First-principles data

* AuMoSe4 (P2/m): PBEsol polycrystalline shear wave velocity 1.806 km/s, θ_D from elastic constants 212.0 K
* ordered ZnGe0.5Si0.5SbAs (C2): MACE-MPA-0 (machine-learned potential) polycrystalline shear wave velocity 2.087 km/s, θ_D from elastic constants 235.7 K
* YLa3O4F4 (I4mm): SevenNet-l3i5+D3(BJ) (machine-learned potential) polycrystalline shear wave velocity 2.742 km/s, θ_D from elastic constants 367.5 K
* PbIr6Ge5 (R32): SevenNet-0 (machine-learned potential) polycrystalline shear wave velocity 1.391 km/s, θ_D from elastic constants 183.6 K
* ordered Hf0.5Zr0.5SnO4 (C2): SevenNet-l3i5 (machine-learned potential) polycrystalline shear wave velocity 3.029 km/s, θ_D from elastic constants 442.8 K
* ZnBeTeS (Cm): PET-OMAD-S (machine-learned potential) polycrystalline shear wave velocity 2.776 km/s, θ_D from elastic constants 336.5 K
* Bi2Zn3Sr3Na3As (Imm2): PET-OMat-S (machine-learned potential) polycrystalline shear wave velocity 1.712 km/s, θ_D from elastic constants 185.2 K
* Sr2Ba2AsSbBr2 (P2/m): PBEsol polycrystalline shear wave velocity 1.821 km/s, θ_D from elastic constants 181.3 K
* Pt2TiMg (P4/mmm): PBEsol polycrystalline shear wave velocity 2.531 km/s, θ_D from elastic constants 338.8 K
* CsTlCu2Br3Cl (P1): PET-OMAD-S (machine-learned potential) polycrystalline shear wave velocity 0.901 km/s, θ_D from elastic constants 94.15 K
* Sc4MoWN8 (F222): MACE-MPA-0+D3(BJ) (machine-learned potential) polycrystalline shear wave velocity 2.847 km/s, θ_D from elastic constants 407.7 K
* NiFe2ZnN (P4/mmm): PBEsol polycrystalline shear wave velocity 3.481 km/s, θ_D from elastic constants 531.0 K